DFT results

1. NbMo2Se6 (No. 8), two-dimensional structure, 2L: rev-vdW-DF2 work function φ 5.7 eV
2. AgAl3 (100) (No. 129), 10.1 Å thick layer: DFT-HSE06 DOS within ~0.2 eV of EF 0.365 states/eV per atom
3. Li2TiN2 (P-3m1), neutral H interstitial, 45-atom cell, from the pure elements: optB88-vdW (remark: doubtful: it includes the strain energy of another functional's geometry) formation enthalpy 2.2 eV
4. TaWMoSi6 (No. 107): PET-MAD-S 1.6 (machine-learned potential) heat of formation -0.4 eV/atom
5. CaPdIn5 (No. 123), substitutional Sn impurity at the In site (SnIn) (11-fold site), substitution level 1/20: DFT-HSE06 DOS within ~0.4 eV of EF 0.331 states/eV per atom
6. AlInGa2O6 (No. 144): DFT-PBEsol (remark: doubtful) orientationally averaged effective hole mass (harmonic average) 5.493 mₑ
7. TiNbMnRu (No. 99), substitutional vanadium impurity at the Mn site, substitution level 1/8: r²SCAN+rVV10 DOS within ~0.4 eV of EF 0.432 states/eV per atom
8. RuCu8 (No. 139): HSE12s computed VBM–CBM gap 0.0 eV
9. Zr6Co4AgAu (No. 139): DFT-HSE06 computed VBM–CBM gap 0.0 eV
10. Hf2Ir (001) (No. 139), 20.8 Å thick layer: MVS DOS within ~0.2 eV of EF 0.540 states/eV per atom
11. Ba3Mg2Zn (101) (No. 123), 11.7 Å thick layer: MACE-MPA-0 (machine-learned potential) γ_surf 0.4 J/m²
12. RbCaCO3F (P-6m2), (11-20) surface, 5.1 Å film: DFT-HSE06 computed VBM–CBM gap 5.3 eV
13. FePdNi4 (100) (No. 12), 7.5 Å thick layer: DFT-HSE06 DOS within ~0.2 eV of EF 0.292 states/eV per atom, spin polarisation of the electronic states near the Fermi level -9.00 %, largest local spin magnetic moment μ_spin 3.413 μB
14. Sr2Mg6Zn3 (P-62m): MACE-MPA-0 (machine-learned potential) atomic volume 26 Å^3/atom
15. TiSiC2 (P-4m2), neutral C vacancy (next to 2 Si and 2 Ti), 32-atom cell: DFT-r2SCAN (remark: doubtful) net magnetic moment of the simulation cell (spin only) 0.222 μB, largest local spin magnetic moment μ_spin 0.056 μB
16. RbClF (001) (No. 139), 9.2 Å thick layer: vdW-DF-cx computed VBM–CBM gap 2.8 eV
17. Sc4C2SbTe (No. 187): PET-MAD-S 1.6 (machine-learned potential) G_VRH 69.26 GPa, E_VRH 167.3 GPa, second-order elastic constant C11 174.5 GPa, second-order elastic constant C12 56.44 GPa, second-order elastic constant C13 44.17 GPa, second-order elastic constant C33 221.9 GPa
18. rhombohedral lanthanum aluminate, substitutional P impurity at the Al site (PAl), 12.5% P-doped: DFT-PBEsol computed highest occupied to lowest unoccupied eigenvalue gap 1.990 eV
19. ordered ZnS0.25Te0.75 (No. 156), substitutional Bi impurity at the Te site (BiTe) (site 2 of 3), substitution level 1/12: DFT-r2SCAN (remark: doubtful: the moment doesn't fit the electron count, so bands are partly filled on this k-mesh) net magnetic moment of the simulation cell (spin only) 0.558 μB, largest local spin magnetic moment μ_spin 0.158 μB
20. MgCd4S2Se3 (No. 8), substitutional N impurity at the S site (NS) (next to 4 Cd), substitution level 1/6: DFT-r2SCAN ΔE_sub 4.2 eV
21. Hf3Co (No. 63), neutral vacant Hf site (VHf) (15-fold site), 24-site supercell: HSE12 DOS within ~0.4 eV of EF 0.683 states/eV per atom
22. H3OBr (No. 160), two-dimensional structure, 3L: HSE06+D3 effective mass of electrons 0.50 mₑ
23. Nb5Te4 (101) (No. 87), 13.7 Å thick layer: SOGGA work function φ 3.9 eV
24. cadmium silicon phosphide chalcopyrite, substitutional Ti impurity at the Cd site (TiCd), substitution level 1/10: HLE17 net magnetic moment of the simulation cell (spin only) 2 μB, largest local spin magnetic moment μ_spin 1.638 μB